Relaxed structures from a DFT study of As at the Σ9 (114)[1-10] symmetric tilt grain boundary in bcc Mo

They can include metastable forms and reference structures, such as a clean host or a free molecule. Learned potentials proposed many of the starting structures, and made any amorphous part.

A periodic cell (1 As and 143 Mo atoms), relaxed in r2SCAN with the first 20 atoms held:
144
Lattice="8.9117 0 0 0 9.4523 0 0 0 27.2938" pbc="T T T"
Mo 1.114 3.699 0.082
Mo 5.57 3.699 0.082
Mo 3.342 8.425 0.082
Mo 7.798 8.425 0.082
Mo 1.114 1.07 0.304
Mo 5.57 1.07 0.304
Mo 3.342 5.796 0.304
Mo 7.798 5.796 0.304
Mo 3.342 3.192 1.466
Mo 7.798 3.192 1.466
Mo 1.114 7.918 1.466
Mo 5.57 7.918 1.466
Mo 3.342 0.528 25.355
Mo 7.798 0.528 25.355
Mo 1.114 5.255 25.355
Mo 5.57 5.255 25.355
Mo 3.342 3.078 26.033
Mo 7.798 3.078 26.033
Mo 1.114 7.804 26.033
Mo 5.57 7.804 26.033
Mo 3.342 0.625 2.092
Mo 7.798 0.625 2.093
Mo 1.114 5.349 2.095
Mo 5.57 5.351 2.093
Mo 1.116 2.662 2.867
Mo 5.571 2.662 2.867
Mo 3.342 7.388 2.867
Mo 7.8 7.388 2.867
Mo 1.115 0.062 3.563
Mo 5.57 0.062 3.562
Mo 3.343 4.787 3.563
Mo 7.799 4.786 3.562
Mo 3.341 2.13 4.358
Mo 7.798 2.13 4.357
Mo 1.114 6.856 4.356
Mo 5.57 6.856 4.356
Mo 1.114 4.254 5.063
Mo 5.57 4.254 5.058
Mo 3.342 8.98 5.057
Mo 7.799 8.98 5.057
Mo 1.114 1.622 5.825
Mo 5.57 1.623 5.821
Mo 3.342 6.349 5.825
Mo 7.798 6.349 5.825
Mo 3.342 3.733 6.54
Mo 7.797 3.733 6.538
Mo 1.114 8.459 6.539
Mo 5.569 8.462 6.537
Mo 3.339 1.089 7.334
Mo 7.8 1.09 7.333
Mo 1.112 5.811 7.331
Mo 5.568 5.815 7.332
Mo 5.569 3.202 8.037
Mo 3.338 7.927 8.038
Mo 7.797 7.928 8.037
Mo 1.113 3.199 8.053
Mo 1.112 0.569 8.796
Mo 5.567 0.581 8.792
Mo 3.34 5.299 8.8
Mo 7.795 5.299 8.8
Mo 3.335 2.696 9.516
Mo 7.801 2.696 9.516
Mo 1.113 7.415 9.505
Mo 5.568 7.422 9.502
Mo 3.341 0.032 10.299
Mo 7.796 0.033 10.298
Mo 1.112 4.765 10.308
Mo 5.567 4.766 10.303
Mo 1.113 2.158 11.017
Mo 5.569 2.168 10.995
Mo 3.335 6.9 11.011
Mo 7.801 6.9 11.011
Mo 3.34 4.188 11.738
Mo 7.795 4.19 11.736
Mo 5.568 8.927 11.707
Mo 1.111 8.942 11.76
Mo 3.335 1.621 12.393
Mo 7.801 1.623 12.394
Mo 1.113 6.385 12.394
Mo 5.568 6.387 12.378
Mo 5.568 1.049 13.729
As 1.111 1.093 13.742
Mo 3.347 5.758 13.736
Mo 7.79 5.757 13.736
Mo 1.11 3.707 13.819
Mo 5.565 3.672 13.882
Mo 7.829 8.404 13.948
Mo 3.302 8.405 13.954
Mo 3.348 1.548 15.1
Mo 7.786 1.548 15.1
Mo 1.111 6.284 15.113
Mo 5.567 6.312 15.103
Mo 3.345 4.122 15.729
Mo 7.788 4.123 15.729
Mo 1.111 8.853 15.696
Mo 5.567 8.853 15.74
Mo 1.111 2.076 16.465
Mo 5.568 2.087 16.506
Mo 3.334 6.81 16.5
Mo 7.8 6.809 16.499
Mo 1.112 4.677 17.195
Mo 5.567 4.679 17.192
Mo 3.343 9.404 17.197
Mo 7.792 9.403 17.196
Mo 3.335 2.608 17.985
Mo 7.8 2.608 17.984
Mo 1.112 7.323 17.995
Mo 5.568 7.333 17.994
Mo 1.112 0.477 18.689
Mo 5.568 0.487 18.69
Mo 3.337 5.207 18.692
Mo 7.799 5.207 18.692
Mo 1.113 3.101 19.436
Mo 5.568 3.108 19.453
Mo 3.339 7.835 19.458
Mo 7.797 7.835 19.457
Mo 3.338 0.998 20.167
Mo 7.8 0.998 20.167
Mo 1.113 5.717 20.173
Mo 5.569 5.722 20.169
Mo 3.342 3.638 20.965
Mo 7.796 3.638 20.966
Mo 1.114 8.363 20.961
Mo 5.57 8.368 20.963
Mo 1.113 1.522 21.668
Mo 5.569 1.523 21.672
Mo 3.342 6.25 21.672
Mo 7.796 6.25 21.671
Mo 1.114 4.146 22.419
Mo 5.57 4.148 22.426
Mo 3.34 8.874 22.426
Mo 7.799 8.874 22.426
Mo 3.341 2.024 23.144
Mo 7.797 2.025 23.144
Mo 1.114 6.751 23.146
Mo 5.57 6.752 23.144
Mo 3.343 4.684 23.936
Mo 7.798 4.684 23.936
Mo 1.114 9.411 23.933
Mo 5.571 9.41 23.935
Mo 1.115 2.56 24.644
Mo 5.571 2.559 24.645
Mo 3.342 7.285 24.644
Mo 7.799 7.285 24.645

A periodic cell (1 As and 143 Mo atoms), relaxed in r2SCAN with the first 20 atoms held:
144
Lattice="8.9117 0 0 0 9.4523 0 0 0 27.2938" pbc="T T T"
Mo 1.114 3.699 0.082
Mo 5.57 3.699 0.082
Mo 3.342 8.425 0.082
Mo 7.798 8.425 0.082
Mo 1.114 1.07 0.304
Mo 5.57 1.07 0.304
Mo 3.342 5.796 0.304
Mo 7.798 5.796 0.304
Mo 3.342 3.192 1.466
Mo 7.798 3.192 1.466
Mo 1.114 7.918 1.466
Mo 5.57 7.918 1.466
Mo 3.342 0.528 25.355
Mo 7.798 0.528 25.355
Mo 1.114 5.255 25.355
Mo 5.57 5.255 25.355
Mo 3.342 3.078 26.033
Mo 7.798 3.078 26.033
Mo 1.114 7.804 26.033
Mo 5.57 7.804 26.033
Mo 3.341 0.623 2.093
Mo 7.797 0.622 2.093
Mo 1.114 5.35 2.087
Mo 5.569 5.35 2.088
Mo 1.114 2.659 2.867
Mo 5.57 2.659 2.867
Mo 3.342 7.385 2.866
Mo 7.798 7.386 2.867
Mo 1.114 0.059 3.562
Mo 5.569 0.059 3.563
Mo 3.342 4.783 3.564
Mo 7.798 4.784 3.562
Mo 3.341 2.126 4.354
Mo 7.797 2.126 4.353
Mo 1.113 6.854 4.351
Mo 5.57 6.855 4.35
Mo 1.113 4.251 5.051
Mo 5.57 4.251 5.051
Mo 3.342 8.977 5.057
Mo 7.798 8.977 5.057
Mo 1.114 1.617 5.826
Mo 5.568 1.617 5.826
Mo 3.34 6.345 5.823
Mo 7.796 6.346 5.821
Mo 3.34 3.728 6.541
Mo 7.796 3.73 6.535
Mo 1.113 8.458 6.535
Mo 5.567 8.458 6.535
Mo 3.34 1.081 7.334
Mo 7.796 1.083 7.326
Mo 1.112 5.817 7.314
Mo 5.567 5.817 7.313
Mo 1.114 3.199 8.025
Mo 5.565 3.199 8.026
Mo 3.339 7.924 8.038
Mo 7.795 7.926 8.037
Mo 1.114 0.562 8.813
Mo 5.563 0.563 8.813
Mo 3.338 5.293 8.797
Mo 7.794 5.295 8.797
Mo 3.338 2.676 9.525
Mo 7.795 2.681 9.503
Mo 1.116 7.418 9.504
Mo 5.561 7.419 9.504
Mo 3.339 0.033 10.337
Mo 7.794 0.027 10.303
Mo 1.11 4.766 10.269
Mo 5.567 4.766 10.268
Mo 1.112 2.156 10.987
Mo 5.564 2.156 10.988
Mo 3.339 6.888 10.999
Mo 7.794 6.893 11
Mo 3.339 4.191 11.735
Mo 7.794 4.199 11.737
Mo 1.111 8.928 11.805
Mo 5.567 8.928 11.806
Mo 7.794 1.611 12.383
Mo 1.118 6.349 12.384
Mo 5.56 6.349 12.385
Mo 3.338 1.655 12.47
Mo 1.029 3.761 13.396
Mo 5.646 3.762 13.395
Mo 3.336 8.373 13.616
Mo 7.795 8.47 13.583
Mo 1.125 1.131 13.786
Mo 5.554 1.132 13.788
Mo 3.34 5.725 13.769
Mo 7.796 5.805 13.777
Mo 7.795 1.607 15.12
Mo 1.104 6.307 15.116
Mo 5.576 6.305 15.117
As 3.338 1.407 15.174
Mo 3.34 4.072 15.747
Mo 1.129 8.861 15.745
Mo 5.549 8.86 15.744
Mo 7.794 4.153 15.779
Mo 1.099 2.092 16.502
Mo 5.578 2.092 16.502
Mo 3.34 6.79 16.487
Mo 7.796 6.854 16.495
Mo 1.115 4.688 17.188
Mo 5.564 4.688 17.188
Mo 7.794 9.42 17.188
Mo 3.34 9.374 17.259
Mo 3.339 2.605 17.962
Mo 7.796 2.627 18.002
Mo 1.11 7.342 17.994
Mo 5.569 7.342 17.995
Mo 1.104 0.49 18.714
Mo 5.575 0.49 18.714
Mo 3.34 5.219 18.7
Mo 7.796 5.221 18.707
Mo 1.114 3.117 19.463
Mo 5.566 3.116 19.463
Mo 3.339 7.824 19.469
Mo 7.795 7.841 19.46
Mo 3.34 0.999 20.18
Mo 7.796 1.003 20.165
Mo 1.114 5.728 20.162
Mo 5.567 5.727 20.162
Mo 3.341 3.634 20.946
Mo 7.797 3.642 20.964
Mo 1.114 8.368 20.968
Mo 5.568 8.368 20.969
Mo 1.113 1.53 21.675
Mo 5.57 1.53 21.676
Mo 3.341 6.25 21.678
Mo 7.797 6.256 21.677
Mo 1.115 4.149 22.429
Mo 5.568 4.149 22.429
Mo 3.341 8.876 22.426
Mo 7.798 8.879 22.428
Mo 3.342 2.029 23.145
Mo 7.797 2.026 23.144
Mo 1.113 6.752 23.144
Mo 5.57 6.752 23.145
Mo 3.342 4.684 23.93
Mo 7.798 4.686 23.936
Mo 1.115 9.413 23.938
Mo 5.569 9.412 23.938
Mo 1.115 2.561 24.647
Mo 5.571 2.56 24.646
Mo 7.798 7.286 24.65
Mo 3.342 7.284 24.652

A periodic cell (1 As and 143 Mo atoms), relaxed in r2SCAN with the first 20 atoms held:
144
Lattice="8.9117 0 0 0 9.4523 0 0 0 27.2938" pbc="T T T"
Mo 1.114 3.699 0.082
Mo 5.57 3.699 0.082
Mo 3.342 8.425 0.082
Mo 7.798 8.425 0.082
Mo 1.114 1.07 0.304
Mo 5.57 1.07 0.304
Mo 3.342 5.796 0.304
Mo 7.798 5.796 0.304
Mo 3.342 3.192 1.466
Mo 7.798 3.192 1.466
Mo 1.114 7.918 1.466
Mo 5.57 7.918 1.466
Mo 3.342 0.528 25.355
Mo 7.798 0.528 25.355
Mo 1.114 5.255 25.355
Mo 5.57 5.255 25.355
Mo 3.342 3.078 26.033
Mo 7.798 3.078 26.033
Mo 1.114 7.804 26.033
Mo 5.57 7.804 26.033
Mo 3.342 0.622 2.092
Mo 7.798 0.621 2.092
Mo 1.114 5.347 2.089
Mo 5.571 5.346 2.089
Mo 1.115 2.654 2.865
Mo 5.57 2.655 2.865
Mo 3.343 7.378 2.858
Mo 7.799 7.381 2.86
Mo 1.116 0.053 3.561
Mo 5.57 0.052 3.56
Mo 3.342 4.777 3.567
Mo 7.799 4.778 3.562
Mo 3.343 2.12 4.352
Mo 7.798 2.118 4.353
Mo 1.114 6.843 4.352
Mo 5.57 6.843 4.351
Mo 1.115 4.239 5.051
Mo 5.57 4.238 5.052
Mo 3.342 8.965 5.056
Mo 7.798 8.967 5.052
Mo 1.113 1.608 5.82
Mo 5.57 1.608 5.82
Mo 3.342 6.329 5.815
Mo 7.798 6.334 5.817
Mo 7.798 3.715 6.537
Mo 1.115 8.441 6.532
Mo 5.568 8.441 6.532
Mo 3.342 3.707 6.553
Mo 3.341 1.068 7.313
Mo 7.797 1.071 7.328
Mo 1.115 5.797 7.33
Mo 5.568 5.797 7.33
Mo 1.113 3.184 8.026
Mo 5.568 3.184 8.026
Mo 3.341 7.891 8.022
Mo 7.797 7.909 8.03
Mo 1.106 0.549 8.781
Mo 5.575 0.55 8.78
Mo 3.341 5.281 8.79
Mo 7.797 5.281 8.786
Mo 3.341 2.658 9.529
Mo 7.797 2.678 9.496
Mo 1.112 7.395 9.503
Mo 5.571 7.394 9.502
Mo 3.342 9.427 10.232
Mo 7.797 0.016 10.302
Mo 1.117 4.738 10.298
Mo 5.565 4.737 10.298
Mo 1.103 2.136 10.992
Mo 5.581 2.137 10.992
Mo 3.341 6.838 11.007
Mo 7.797 6.896 10.997
Mo 3.341 4.114 11.73
Mo 7.797 4.187 11.706
Mo 1.129 8.895 11.739
Mo 5.553 8.894 11.739
As 3.341 1.459 12.326
Mo 7.798 1.639 12.38
Mo 1.105 6.335 12.38
Mo 5.579 6.334 12.38
Mo 1.121 1.11 13.709
Mo 5.562 1.109 13.709
Mo 3.342 5.72 13.721
Mo 7.798 5.79 13.715
Mo 3.337 8.358 13.886
Mo 7.795 8.45 13.888
Mo 1.031 3.74 14.087
Mo 5.647 3.74 14.087
Mo 3.34 1.615 15.027
Mo 7.795 1.574 15.114
Mo 1.119 6.31 15.11
Mo 5.562 6.31 15.109
Mo 1.11 8.883 15.688
Mo 5.57 8.884 15.689
Mo 3.34 4.147 15.751
Mo 7.795 4.153 15.751
Mo 1.114 2.102 16.508
Mo 5.565 2.103 16.509
Mo 3.341 6.834 16.496
Mo 7.796 6.837 16.497
Mo 1.113 4.707 17.223
Mo 5.567 4.706 17.224
Mo 3.34 9.428 17.155
Mo 7.796 9.422 17.189
Mo 3.341 2.615 17.97
Mo 7.796 2.621 17.994
Mo 1.118 7.358 17.993
Mo 5.563 7.358 17.992
Mo 1.115 0.497 18.683
Mo 5.565 0.497 18.684
Mo 3.34 5.226 18.698
Mo 7.796 5.228 18.699
Mo 1.115 3.124 19.465
Mo 5.566 3.125 19.465
Mo 3.341 7.85 19.454
Mo 7.797 7.852 19.454
Mo 3.341 1.006 20.161
Mo 7.797 1.008 20.169
Mo 1.112 5.741 20.18
Mo 5.569 5.741 20.18
Mo 3.341 3.649 20.959
Mo 7.797 3.651 20.966
Mo 1.114 8.379 20.967
Mo 5.569 8.378 20.967
Mo 1.115 1.533 21.671
Mo 5.569 1.534 21.671
Mo 3.341 6.26 21.673
Mo 7.798 6.262 21.675
Mo 1.114 4.157 22.43
Mo 5.57 4.157 22.43
Mo 3.342 8.883 22.425
Mo 7.798 8.883 22.425
Mo 3.342 2.031 23.144
Mo 7.797 2.031 23.146
Mo 1.113 6.76 23.148
Mo 5.57 6.76 23.148
Mo 3.342 4.687 23.933
Mo 7.799 4.688 23.935
Mo 1.115 9.416 23.935
Mo 5.57 9.416 23.935
Mo 1.115 2.562 24.646
Mo 5.57 2.562 24.646
Mo 3.342 7.288 24.644
Mo 7.798 7.289 24.645

A periodic cell (1 As and 144 Mo atoms), relaxed in r2SCAN with the first 20 atoms held:
145
Lattice="8.9117 0 0 0 9.4523 0 0 0 27.2938" pbc="T T T"
Mo 1.114 3.699 0.082
Mo 5.57 3.699 0.082
Mo 3.342 8.425 0.082
Mo 7.798 8.425 0.082
Mo 1.114 1.07 0.304
Mo 5.57 1.07 0.304
Mo 3.342 5.796 0.304
Mo 7.798 5.796 0.304
Mo 3.342 3.192 1.466
Mo 7.798 3.192 1.466
Mo 1.114 7.918 1.466
Mo 5.57 7.918 1.466
Mo 3.342 0.528 25.355
Mo 7.798 0.528 25.355
Mo 1.114 5.255 25.355
Mo 5.57 5.255 25.355
Mo 3.342 3.078 26.033
Mo 7.798 3.078 26.033
Mo 1.114 7.804 26.033
Mo 5.57 7.804 26.033
Mo 3.343 0.623 2.072
Mo 7.799 0.623 2.074
Mo 1.115 5.349 2.077
Mo 5.571 5.349 2.077
Mo 1.116 2.654 2.843
Mo 5.572 2.653 2.842
Mo 3.343 7.381 2.846
Mo 7.8 7.38 2.849
Mo 1.117 0.054 3.543
Mo 5.572 0.055 3.54
Mo 3.344 4.78 3.539
Mo 7.8 4.78 3.541
Mo 3.344 2.121 4.325
Mo 7.802 2.12 4.33
Mo 1.115 6.847 4.328
Mo 5.572 6.847 4.326
Mo 1.117 4.244 5.027
Mo 5.574 4.243 5.023
Mo 3.344 8.971 5.021
Mo 7.8 8.971 5.023
Mo 1.116 1.613 5.781
Mo 5.574 1.613 5.777
Mo 3.346 6.335 5.783
Mo 7.801 6.336 5.791
Mo 3.344 3.719 6.495
Mo 7.803 3.719 6.498
Mo 1.116 8.444 6.496
Mo 5.575 8.447 6.493
Mo 3.342 1.077 7.277
Mo 7.806 1.077 7.286
Mo 1.113 5.801 7.285
Mo 5.576 5.799 7.278
Mo 1.112 3.187 7.995
Mo 5.579 3.187 7.984
Mo 3.344 7.91 7.973
Mo 7.801 7.914 7.983
Mo 1.112 0.563 8.724
Mo 5.576 0.568 8.712
Mo 3.337 5.276 8.731
Mo 7.805 5.285 8.761
Mo 5.572 7.377 9.436
Mo 3.348 2.671 9.455
Mo 7.802 2.672 9.464
Mo 1.122 7.391 9.451
Mo 3.352 0.031 10.216
Mo 7.814 0.024 10.24
Mo 1.108 4.725 10.231
Mo 5.571 4.706 10.198
Mo 3.328 6.846 10.921
Mo 1.124 2.15 10.961
Mo 5.589 2.154 10.957
Mo 7.808 6.862 10.95
Mo 5.524 8.932 11.524
Mo 1.203 8.942 11.616
Mo 3.335 4.147 11.66
Mo 7.801 4.182 11.739
Mo 5.476 6.184 12.281
Mo 1.133 6.293 12.336
Mo 3.41 1.645 12.358
Mo 7.821 1.65 12.362
Mo 5.593 1.018 13.748
Mo 1.187 1.148 13.737
Mo 3.303 5.703 13.719
Mo 7.763 5.826 13.724
As 6.276 8.028 13.736
Mo 8.723 8.412 13.73
Mo 3.148 8.336 13.823
Mo 5.562 3.638 13.961
Mo 1.082 3.717 13.975
Mo 3.389 1.581 15.14
Mo 7.814 1.573 15.146
Mo 1.119 6.253 15.148
Mo 5.472 6.177 15.2
Mo 7.785 4.116 15.721
Mo 3.331 4.096 15.801
Mo 1.186 8.889 15.862
Mo 5.511 8.887 15.96
Mo 1.112 2.081 16.545
Mo 7.796 6.809 16.531
Mo 5.579 2.077 16.556
Mo 3.316 6.789 16.559
Mo 1.1 4.662 17.245
Mo 5.561 4.645 17.266
Mo 3.338 9.412 17.275
Mo 7.806 9.404 17.264
Mo 3.338 2.6 18.038
Mo 7.791 2.6 18.033
Mo 1.113 7.315 18.047
Mo 5.563 7.307 18.059
Mo 3.333 5.198 18.744
Mo 7.794 5.206 18.712
Mo 1.104 0.488 18.77
Mo 5.568 0.491 18.784
Mo 1.105 3.107 19.495
Mo 5.572 3.107 19.505
Mo 3.337 7.825 19.507
Mo 7.793 7.831 19.5
Mo 3.335 0.995 20.215
Mo 7.799 0.995 20.21
Mo 1.106 5.721 20.206
Mo 5.57 5.718 20.211
Mo 3.339 3.638 20.998
Mo 7.797 3.638 20.997
Mo 1.11 8.36 21.004
Mo 5.569 8.362 21.006
Mo 1.111 1.527 21.711
Mo 5.568 1.527 21.715
Mo 3.34 6.246 21.704
Mo 7.795 6.244 21.698
Mo 1.113 4.146 22.449
Mo 5.568 4.146 22.453
Mo 3.339 8.871 22.455
Mo 7.796 8.872 22.453
Mo 3.34 2.024 23.168
Mo 7.797 2.024 23.165
Mo 1.111 6.75 23.167
Mo 5.569 6.75 23.168
Mo 3.342 4.683 23.953
Mo 7.797 4.683 23.952
Mo 1.114 9.41 23.953
Mo 5.57 9.41 23.955
Mo 1.114 2.559 24.665
Mo 5.57 2.557 24.667
Mo 3.342 7.283 24.661
Mo 7.798 7.284 24.658

A periodic cell (1 As and 143 Mo atoms), relaxed in r2SCAN with the first 20 atoms held:
144
Lattice="8.9117 0 0 0 9.4523 0 0 0 27.2938" pbc="T T T"
Mo 1.114 3.699 0.082
Mo 5.57 3.699 0.082
Mo 3.342 8.425 0.082
Mo 7.798 8.425 0.082
Mo 1.114 1.07 0.304
Mo 5.57 1.07 0.304
Mo 3.342 5.796 0.304
Mo 7.798 5.796 0.304
Mo 3.342 3.192 1.466
Mo 7.798 3.192 1.466
Mo 1.114 7.918 1.466
Mo 5.57 7.918 1.466
Mo 3.342 0.528 25.355
Mo 7.798 0.528 25.355
Mo 1.114 5.255 25.355
Mo 5.57 5.255 25.355
Mo 3.342 3.078 26.033
Mo 7.798 3.078 26.033
Mo 1.114 7.804 26.033
Mo 5.57 7.804 26.033
Mo 3.343 0.614 2.089
Mo 7.798 0.615 2.09
Mo 1.114 5.34 2.088
Mo 5.571 5.341 2.087
Mo 1.115 2.643 2.86
Mo 5.571 2.643 2.86
Mo 3.343 7.37 2.861
Mo 7.799 7.369 2.861
Mo 1.115 0.037 3.561
Mo 5.572 0.037 3.56
Mo 3.344 4.763 3.559
Mo 7.8 4.764 3.559
Mo 3.344 2.1 4.346
Mo 7.8 2.101 4.346
Mo 1.116 6.827 4.344
Mo 5.572 6.827 4.344
Mo 1.117 4.219 5.046
Mo 5.571 4.219 5.046
Mo 3.345 8.944 5.049
Mo 7.8 8.944 5.049
Mo 1.115 1.58 5.814
Mo 5.573 1.58 5.814
Mo 3.344 6.309 5.816
Mo 7.8 6.307 5.817
Mo 3.344 3.687 6.525
Mo 7.8 3.688 6.526
Mo 1.117 8.413 6.529
Mo 5.571 8.413 6.529
Mo 3.344 1.034 7.314
Mo 7.8 1.033 7.314
Mo 1.117 5.766 7.306
Mo 5.571 5.766 7.306
Mo 1.117 3.144 8.018
Mo 5.571 3.144 8.018
Mo 3.344 7.867 8.025
Mo 7.8 7.868 8.026
Mo 1.114 0.503 8.791
Mo 5.573 0.502 8.792
Mo 3.344 5.234 8.79
Mo 7.8 5.233 8.789
Mo 3.344 2.618 9.488
Mo 7.8 2.622 9.49
Mo 1.115 7.346 9.501
Mo 5.573 7.346 9.5
Mo 1.117 4.697 10.263
Mo 5.572 4.698 10.263
Mo 3.344 9.408 10.284
Mo 7.8 9.409 10.288
Mo 1.115 2.082 10.973
Mo 5.573 2.082 10.973
Mo 3.345 6.809 10.991
Mo 7.801 6.807 10.993
Mo 3.345 4.119 11.736
Mo 7.801 4.116 11.721
Mo 1.108 8.834 11.76
Mo 5.582 8.834 11.759
Mo 3.345 1.517 12.37
Mo 7.801 1.55 12.373
Mo 1.095 6.254 12.397
Mo 5.595 6.254 12.396
Mo 1.204 3.637 13.383
Mo 5.483 3.635 13.385
Mo 3.344 8.367 13.527
Mo 7.798 8.307 13.593
Mo 1.108 1.02 13.759
Mo 5.584 1.02 13.758
Mo 7.801 5.65 13.794
Mo 3.346 5.753 13.77
Mo 3.345 1.624 15.103
Mo 7.799 1.606 15.11
Mo 1.138 6.322 15.136
Mo 5.552 6.321 15.136
As 7.802 4.123 15.826
Mo 3.344 4.16 15.799
Mo 1.113 8.873 15.76
Mo 5.573 8.874 15.759
Mo 1.11 2.143 16.487
Mo 5.576 2.143 16.486
Mo 7.8 6.848 16.505
Mo 3.343 6.867 16.496
Mo 3.343 0.013 17.188
Mo 1.142 4.737 17.248
Mo 5.544 4.736 17.246
Mo 7.799 9.44 17.174
Mo 3.344 2.645 18.001
Mo 7.799 2.643 18.029
Mo 1.12 7.387 17.999
Mo 5.566 7.387 17.999
Mo 1.116 0.525 18.701
Mo 5.57 0.525 18.7
Mo 3.343 5.256 18.722
Mo 7.799 5.254 18.698
Mo 1.122 3.143 19.471
Mo 5.564 3.142 19.471
Mo 3.342 7.87 19.461
Mo 7.799 7.877 19.462
Mo 3.342 1.027 20.169
Mo 7.798 1.025 20.168
Mo 1.112 5.761 20.19
Mo 5.573 5.762 20.189
Mo 3.344 3.667 20.972
Mo 7.799 3.664 20.978
Mo 1.112 8.395 20.97
Mo 5.573 8.394 20.97
Mo 1.115 1.549 21.678
Mo 5.57 1.548 21.679
Mo 3.342 6.276 21.674
Mo 7.799 6.271 21.66
Mo 1.114 4.168 22.432
Mo 5.571 4.168 22.431
Mo 3.342 8.893 22.43
Mo 7.798 8.891 22.429
Mo 3.343 2.04 23.144
Mo 7.798 2.041 23.143
Mo 1.113 6.766 23.153
Mo 5.571 6.766 23.154
Mo 3.343 4.696 23.944
Mo 7.799 4.695 23.942
Mo 1.116 9.424 23.939
Mo 5.571 9.423 23.938
Mo 3.343 7.294 24.648
Mo 7.799 7.294 24.639
Mo 1.115 2.566 24.651
Mo 5.572 2.567 24.651

A periodic cell (1 As and 143 Mo atoms), relaxed in r2SCAN with the first 20 atoms held:
144
Lattice="8.9117 0 0 0 9.4523 0 0 0 27.2938" pbc="T T T"
Mo 1.114 3.699 0.082
Mo 5.57 3.699 0.082
Mo 3.342 8.425 0.082
Mo 7.798 8.425 0.082
Mo 1.114 1.07 0.304
Mo 5.57 1.07 0.304
Mo 3.342 5.796 0.304
Mo 7.798 5.796 0.304
Mo 3.342 3.192 1.466
Mo 7.798 3.192 1.466
Mo 1.114 7.918 1.466
Mo 5.57 7.918 1.466
Mo 3.342 0.528 25.355
Mo 7.798 0.528 25.355
Mo 1.114 5.255 25.355
Mo 5.57 5.255 25.355
Mo 3.342 3.078 26.033
Mo 7.798 3.078 26.033
Mo 1.114 7.804 26.033
Mo 5.57 7.804 26.033
Mo 3.343 0.628 2.087
Mo 7.799 0.628 2.086
Mo 1.116 5.356 2.087
Mo 5.57 5.356 2.088
Mo 1.116 2.666 2.862
Mo 5.573 2.666 2.861
Mo 3.345 7.395 2.865
Mo 7.8 7.393 2.872
Mo 1.117 0.07 3.557
Mo 5.572 0.07 3.558
Mo 3.344 4.795 3.553
Mo 7.8 4.794 3.555
Mo 1.116 6.866 4.346
Mo 5.573 6.866 4.344
Mo 3.345 2.139 4.352
Mo 7.801 2.14 4.355
Mo 1.117 4.266 5.048
Mo 5.574 4.267 5.048
Mo 3.345 8.992 5.052
Mo 7.801 8.991 5.051
Mo 1.118 1.637 5.817
Mo 5.572 1.636 5.817
Mo 3.345 6.362 5.821
Mo 7.801 6.357 5.834
Mo 7.801 3.748 6.523
Mo 3.345 3.75 6.529
Mo 1.115 8.477 6.53
Mo 5.575 8.477 6.529
Mo 3.345 1.106 7.324
Mo 7.8 1.103 7.323
Mo 1.115 5.841 7.304
Mo 5.575 5.841 7.303
Mo 1.123 3.221 8.018
Mo 5.566 3.222 8.019
Mo 3.345 7.949 8.03
Mo 7.801 7.955 8.028
Mo 1.117 0.597 8.792
Mo 5.572 0.596 8.793
Mo 3.345 5.327 8.773
Mo 7.801 5.327 8.796
Mo 3.346 2.709 9.495
Mo 7.802 2.708 9.465
Mo 1.123 7.451 9.497
Mo 5.569 7.451 9.497
Mo 1.144 4.798 10.244
Mo 5.547 4.799 10.243
Mo 7.802 0.05 10.314
Mo 3.345 0.075 10.301
Mo 1.113 2.201 11.009
Mo 5.58 2.201 11.008
Mo 3.347 6.924 10.998
Mo 7.802 6.906 10.988
Mo 3.345 4.207 11.689
As 7.799 4.166 11.659
Mo 1.115 8.921 11.723
Mo 5.577 8.921 11.724
Mo 3.347 1.664 12.392
Mo 7.802 1.65 12.389
Mo 1.142 6.364 12.36
Mo 5.554 6.364 12.359
Mo 1.11 1.027 13.73
Mo 5.583 1.028 13.731
Mo 7.804 5.66 13.696
Mo 3.347 5.76 13.721
Mo 7.796 8.315 13.913
Mo 3.344 8.374 13.965
Mo 1.207 3.637 14.097
Mo 5.481 3.64 14.101
Mo 3.344 1.501 15.123
Mo 7.8 1.531 15.119
Mo 1.094 6.238 15.094
Mo 5.595 6.237 15.095
Mo 1.108 8.811 15.728
Mo 5.579 8.81 15.726
Mo 3.343 4.096 15.751
Mo 7.799 4.091 15.762
Mo 1.114 2.049 16.52
Mo 5.572 2.049 16.52
Mo 3.344 6.775 16.503
Mo 7.8 6.774 16.501
Mo 1.115 4.658 17.226
Mo 5.572 4.658 17.227
Mo 3.344 9.372 17.205
Mo 7.799 9.371 17.202
Mo 3.344 2.576 18.008
Mo 7.799 2.58 18.005
Mo 1.114 7.305 17.994
Mo 5.573 7.305 17.994
Mo 1.114 0.454 18.701
Mo 5.572 0.454 18.7
Mo 3.343 5.186 18.704
Mo 7.799 5.185 18.703
Mo 1.117 3.087 19.471
Mo 5.571 3.087 19.471
Mo 3.344 7.811 19.464
Mo 7.799 7.812 19.463
Mo 3.344 0.974 20.178
Mo 7.799 0.974 20.179
Mo 1.116 5.706 20.186
Mo 5.57 5.707 20.186
Mo 3.344 3.623 20.976
Mo 7.799 3.623 20.974
Mo 1.117 8.349 20.971
Mo 5.571 8.349 20.97
Mo 1.115 1.509 21.68
Mo 5.571 1.509 21.68
Mo 3.343 6.237 21.678
Mo 7.799 6.237 21.677
Mo 1.116 4.136 22.434
Mo 5.571 4.136 22.434
Mo 3.343 8.862 22.432
Mo 7.799 8.862 22.431
Mo 3.343 2.016 23.15
Mo 7.799 2.016 23.15
Mo 1.115 6.743 23.151
Mo 5.571 6.743 23.152
Mo 3.343 4.678 23.939
Mo 7.799 4.678 23.938
Mo 1.115 9.403 23.937
Mo 5.572 9.403 23.937
Mo 1.115 2.554 24.648
Mo 5.571 2.554 24.65
Mo 3.343 7.281 24.648
Mo 7.799 7.28 24.649
